Computed values

formula  system  theory  remark  ΔE_mix vs. isostructural 2D BaSnPCl and 2D BaZrPCl [meV per atom]
Ba2ZrSnP2Cl2  ultrathin sheet  PBEsol  doubtful: the cell and its end members may not have kept one structure  -68.37